Calculated properties

compound & space group & system & method & remark & result \\
\hline
Cu & Fm-3m & adsorbed atomic O on the (111) surface, unreconstructed, with the B step (close-packed, with a triangular microfacet), on the vicinal (332) surface with terraces 11.7 Å wide, one O per 7.6 Å of step, with O in the terrace's middle, in an fcc hollow, bonded to 3 Cu of the terrace & PBEsol & converged only to about 0.04 eV & change in the work function from the clean surface's 0.23 eV \\
B-doped Si$_{3}$Ge (P-4m2, 3.12% of Ge sites substituted, 3.8×10²⁰ cm⁻³) & - & ordered alloy, periodic array of neutral dopants, at the undoped r2SCAN lattice, no spin-orbit coupling & HSE06 on r2SCAN geometries & this method missed its lab check & calculated change in the band gap (undoped host with as many holes in jellium) -0.011 eV; optical effective mass (undoped host with as many holes in jellium) 0.328 m_e; unscreened plasma energy (undoped host with as many holes in jellium) 1.26 eV \\
Ca and Hf co-doped wurtzite AlN (4.17% and 4.17% of cation sites, respectively) & - & stress-free, one quasi-random Al44Ca2Hf2N48 cell & LDA & not checked against measurements & lattice constant a 3.137 Å; lattice constant c 4.971 Å \\
MoSi2 & I4/mmm & interstitial Al & r²SCAN & not checked against measurements; may not be converged with the cell's size; it pushes an atom of Si off its site & solution energy (against bulk Al) 4.99 eV \\
AlH2(N(CH3)3) adsorbed on Al-terminated Al3Ta(110) & - & - & optB88-vdW//rev-vdW-DF2 & the same calculation in rev-vdW-DF2 missed its lab check & formation energy (against Al(s), CH4(g), NH3(g) and H2(g)) 1.17 eV \\
P21/m AuAl(010) with one adsorbed F atom per cell & - & 160 Å² surface cell, cell with β = 92° & r²SCAN & - & mean Al-F bond length between added atoms and the substrate 1.66 Å \\
the gas-phase reaction AlH2(N(CH3)2) → AlH2 + N(CH3)2 & - & - & r2SCAN-D4//PBE0-D3(BJ) & not checked against measurements & reaction enthalpy at 298 K 371.0 kJ/mol \\
zircon-type hafnium(IV) silicate & - & interstitial H (H$_{\mathrm{i}}$), in the lowest form on its migration path & r²SCAN & not checked against measurements & lowest principal value of the elastic dipole (positive if it expands the crystal) (charge +1, Fermi level at the valence band top) -0.4 eV; middle principal value of the elastic dipole (positive if it expands the crystal) (charge +1, Fermi level at the valence band top) 2.5 eV; highest principal value of the elastic dipole (positive if it expands the crystal) (charge +1, Fermi level at the valence band top) 5.9 eV \\
the aqueous cleavage of the Ge-O bond of Ge(OH)3-OGe(OH)3 (a cluster model of GeO2) by HF & - & 3 further explicit waters, etchant at 1 mol/L, associative path & PBE0-D3(BJ)/SMD//B3LYP-D4 & this method missed its lab check; in ωB97M-V/SMD it lies below a neighboring minimum, so is no barrier from that side & Gibbs energy of the second transition state relative to the separated reactants (H transfer, 25 °C) 12.0 kJ/mol \\
conversion of surface-bound cyclo[CCH$_{2}$CH$_{2}$CCHCH$_{2}$CH$_{2}$CH] to cyclo[CCCH$_{2}$CH$_{2}$CCHCH$_{2}$CH$_{2}$] by O adatoms, with OH* as co-product, on Ir(211) & - & - & rev-vdW-DF2 & this method missed its lab check; a much lower path may exist & activation barrier from the separately adsorbed reactants 1.78 eV \\
single K atom on freestanding 1T-HfSe$_{2}$ monolayer with one Se vacancy in the top Se layer & - & at the transition state for passing through & r2SCAN+rVV10 & the spin state depends on the k-mesh & Hirshfeld moment of K 0.01 μB; net spin moment 1 μB \\
aqueous-phase [Ga(C$_{7}$H$_{6}$N$_{2}$)(H$_{2}$O)$_{5}$]3+ & - & octahedral, singlet, ligand bound by 1 ring N, protonated at ring N; ligand, in any protonation state: benzimidazole & B3LYP-D4/C-PCM with no outer waters & - & bond length from Ga to the ligand's ring N 1.979 Å; shortest bond length from Ga to water 2.016 Å; longest bond length from Ga to water 2.033 Å \\
the reaction 4 MoOCl3(g) + 8 HCOOH(g) → Mo(s) + 3 MoCl4(g) + 8 CO2(g) + 4 H2(g) + 4 H2O(g) & - & - & rev-vdW-DF2 & this method missed its lab check, putting depositions too far uphill & electronic reaction energy 0.41 eV; reaction free energy with each gas at 1 bar (200 °C) -3.86 eV; reaction free energy with each gas at 1 bar (300 °C) -4.58 eV; reaction free energy with each gas at 1 bar (400 °C) -5.32 eV \\
amorphous In-Ga-Zn-O (In:Ga:Zn = 5:1:6) & - & O atom (neighbours Zn at 1.93 Å (which has 4 O), In at 2.07 Å (5 O), In at 2.12 Å (5 O)), defect-free, quenched sample 4, 1 eV broadening, energy scale calibrated to ZnO's measured peak & LAK with a full core hole on r2SCAN geometries & such values missed their lab check; a learned potential made the glass & onset of the O K-edge absorption (where the cross-section reaches 0.25 Mb) 531.31 eV; centroid of the O K-edge absorption (over 528 to 548 eV) 538.35 eV; peak energy of the O K-edge absorption (1st of 3 peaks) 533.1 eV; peak energy of the O K-edge absorption (2nd of 3 peaks) 537.5 eV; peak energy of the O K-edge absorption (3rd of 3 peaks) 546.0 eV \\
non-crystalline SiO$_{2}$ with 4.1 surface OH per nm² & - & reaction O-H* + Si2H6 → O-SiH3* + SiH4 (first ligand exchange), 1.45 nm² cell & transition-state theory on rev-vdW-DF2//r2SCAN+rVV10 & r2SCAN+rVV10 missed its lab check on barriers; one patch of a glass that a learned potential made & log10 of the rate of crossing the barrier in s⁻¹ (from the gas at 1 Torr, per free site, 100 °C) -16.3; log10 of the rate of crossing the barrier in s⁻¹ (from the gas at 1 Torr, per free site, 200 °C) -12.6; log10 of the rate of crossing the barrier in s⁻¹ (from the gas at 1 Torr, per free site, 300 °C) -10.2; log10 of the rate of crossing the barrier in s⁻¹ (from the gas at 1 Torr, per free site, 400 °C) -8.4; log10 of the rate constant of crossing the barrier in s⁻¹ (from the adsorbed state, 100 °C) -12.1; log10 of the rate constant of crossing the barrier in s⁻¹ (from the adsorbed state, 200 °C) -7.1 \\
C–P pair (neutral atoms, isolated) & - & lowest electronic state found, relative to the separate atoms & scalar-relativistic MP2 & not checked against measurements & interaction energy (0.07 Å apart) 11624.9 eV; interaction energy (0.1 Å apart) 6895.0 eV; interaction energy (0.125 Å apart) 4847.3 eV; interaction energy (0.15 Å apart) 3588.3 eV; interaction energy (0.2 Å apart) 2183.6 eV; interaction energy (0.25 Å apart) 1432.9 eV \\
elemental silicon & Fd$\bar{3}$m & under a constant hydrostatic pressure of 8 GPa, in shear on (111) along [11-2], other stresses relaxed, stress and strain counted from the hydrostatic state & r²SCAN & - & stiffness of the softest long-wavelength acoustic wave (at 24.5% shear strain) 7.1 GPa \\
MoO$_{2}$Cl$_{2}$ on amorphous InGaZnO$_{4}$ with 6.9 OH/nm² & - & coverage 0.86 per nm², reacted: split into MoO2Cl (on O) and Cl (on Ga), 1 Mo-Cl bond opened & ωB97M-V//r2SCAN+rVV10 & not checked against measurements; one small patch, and a learned potential made the glass; the surface is metastable, as it has a lower form; other products may be lower & reactive adsorption energy from the gas (negative if exothermic) -2.28 eV \\
V_O in a-In-Zn-O (In:Zn = 1:5) & - & 150-atom sample no. 5 & DD-PBE0 + transition-state theory with r2SCAN prefactors & a learned potential made the glass; not checked against measurements; the highest saddle's energy is only estimated & activation energy of the defect's diffusivity (charge +2, 100 to 400 °C) 1.35 eV; log10 of the diffusivity's Arrhenius prefactor in cm²/s (charge +2, 100 to 400 °C) -0.5 \\
Zn–Ta pair (neutral atoms, isolated) & - & lowest electronic state found, head-on collision, by centre-of-mass energy & scalar-relativistic CCSD(T) & not checked against measurements; lacks spin-orbit coupling, which matters here & distance of closest approach (at 1 eV) 2.184 Å; distance of closest approach (at 3 eV) 1.962 Å; distance of closest approach (at 10 eV) 1.659 Å; distance of closest approach (at 30 eV) 1.376 Å; distance of closest approach (at 100 eV) 1.098 Å \\
an O vacancy in amorphous In-Ga oxide (In:Ga = 1:2) & - & 180-atom sample no. 7 & r2SCAN + transition-state theory & a learned potential made the glass; not checked against measurements & log10 of the defect's diffusivity in cm²/s (at 100 °C, Fermi level at the conduction band minimum, with trapping at charge 0) -25.1; log10 of the defect's diffusivity in cm²/s (at 200 °C, Fermi level at the conduction band minimum, with trapping at charge 0) -20.1; log10 of the defect's diffusivity in cm²/s (at 300 °C, Fermi level at the conduction band minimum, with trapping at charge 0) -16.9; log10 of the defect's diffusivity in cm²/s (at 400 °C, Fermi level at the conduction band minimum, with trapping at charge 0) -14.6 \\
H$_{3}$O⁺-assisted hydrolysis of Si(OH)$_{3}$–NHSi(CH$_{3}$)$_{3}$ (a cluster mimicking SiCN) at the Si–N bond in water & - & 3 further explicit waters, etchant at 1 mol/L, an alternative to the lowest path found, associative path & PBE0-D3(BJ)/SMD//B3LYP-D4 & this method missed its lab check; the vibrations don't confirm a saddle; ωB97M-V's Si-N barriers are far below those from measured etch rates & Gibbs energy barrier at 25 °C (largest rise from the reactants or any minimum reached first) 41.3 kJ/mol \\
B2 MgAg & Pm-3m & - & PBEsol + Boltzmann transport & the same calculation in r2SCAN missed its lab check & electron mean free path at 295 K, as ρλ over the phonon-limited resistivity 24.7 nm; current-weighted electron mean free path at 295 K 26.2 nm \\
gaseous Mn(Me-amd)2 & - & Me-amd: N,N'-dimethylacetamidinato & ωB97M-V//PBE0-D3(BJ) & - & ground-state spin multiplicity 6 \\
ordered In$_{0.75}$Al$_{0.25}$As & P$\bar{4}$3m & substitutional Fe on the Al site (Fe$_{\mathrm{Al}}$), an ordered alloy, with the pure elements as reservoirs & HSE06 & a hybrid suits this metal reservoir poorly; not checked against measurements & formation energy with Fermi level in mid gap 1.49 eV; most stable charge with Fermi level in mid gap -1 e; formation energy with Fermi level at valence band top (charge 0) 1.55 eV; formation energy with Fermi level at valence band top (charge -1) 2.01 eV \\
gas-phase dissociative electron attachment e⁻ + AlF3(NHMe2) → AlF3⁻ + HNMe2 & - & - & PBE0-D3(BJ)//ωB97X-D3(BJ) & not checked against measurements & thermochemical threshold energy at 0 K 0.86 eV \\
amorphous Si$_{3}$N$_{4}$ with NH$_{2}$ and NH (rearranged, 2.6 NH$_{2}$/nm² replaced by Cl) & - & 1.16 nm² cell & r2SCAN+rVV10 & one patch of a glass that a learned potential made & mean Bader charge before the modification (surface Si bonded to 1 Cl of the added atoms) 3.19 e; mean Bader charge after the modification (surface Si bonded to 1 Cl of the added atoms) 3.14 e; mean length of the intact back bonds to N before the modification (surface Si bonded to 1 Cl of the added atoms) 1.768 Å; mean length of the intact back bonds to N after the modification (surface Si bonded to 1 Cl of the added atoms) 1.756 Å \\
interstitial O in amorphous In-Ga-Zn-O with an In:Ga:Zn atomic ratio of 3:2:1 & - & at a site where it rests at charge 0 as a peroxide ion, with O bonded to In at 2.10 Å, In at 2.12 Å, and O bonded to Zn at 2.18 Å, In at 2.21 Å & r²SCAN & a learned potential made the glass; not checked against measurements, and a related check on crystals missed; a single hole may be bound too weakly; one site in one model; a lower form of another sort isn't counted & transition level below conduction band (0/-1) 0.50 eV; transition level below conduction band (-1/-2) 1.04 eV; transition level above valence band (0/-1) 0.61 eV; transition level above valence band (-1/-2) 0.07 eV \\
the gas-phase dissociative ionization e⁻ + SnBr3I → SnBr2I⁺ + Br + 2 e⁻ & - & - & ωB97M-V//ωB97X-D3(BJ) & not checked against measurements & thermochemical threshold energy at 0 K 10.92 eV \\
the gas-phase dissociative ionization e⁻ + ZrCl3(NH2) → ZrCl3 + NH2⁺ + 2 e⁻ & - & - & ωB97M-V//ωB97X-D3(BJ) & not checked against measurements & thermochemical threshold energy at 0 K 15.34 eV \\
gas-phase electron-impact dissociative ionization CaH + e⁻ → H⁺ + Ca + 2e⁻ & - & - & CCSD(T)//ωB97X-D3(BJ) & not checked against measurements & thermochemical threshold energy at 0 K 15.24 eV \\
bare TiN(100) slab & - & reaction [CH3O]* + Ru(tmm)(CO)3 → [CH3O]Ru(tmm)(CO)2* + CO (Ru(tmm)(CO)3 = tricarbonyl(trimethylenemethane)ruthenium) at a full inhibitor layer of trimethoxy(propyl)silane (bound by Si(nPr)(OMe)3 → SiC5H13O2* + CH3O*; 1.7 per nm²), less one molecule per cell,, 1.78 nm² cell & r2SCAN+rVV10 & not checked against measurements & reaction energy (from the separated reactants to the adsorbed products) 0.04 eV; reaction energy (from the separated reactants to the separated products) 0.41 eV \\